Simulation summary

Compound & Symmetry & System & Functional & Lowest stable charge state [e] \\
\hline
InAl3P4 & P-43m & Re on Al's site, an ordered alloy & HSE & -1 \\